rhombohedral ordered Mg0.5Zn0.5Te (R3m) / r2SCAN+rVV10 / shortest Zn–Te distance: 2.64 Å / shortest Mg–Te distance: 2.74 Å
AgPb4O4Cl (P4/n), at 300 K / r2SCAN+rVV10 / phonon frequency below which 50% of the heat is carried: 21 cm⁻¹ / phonon frequency below which 90% of the heat is carried: 57 cm⁻¹